Sr2AuZn3Ge4 (space group P-4m2)
functional: r²SCAN
mean Bader effective charge QB of Sr: 1.40 e
mean Bader effective charge QB of Au: -0.82 e
mean Bader effective charge QB of Zn: 0.06 e
mean Bader effective charge QB of Ge: -0.54 e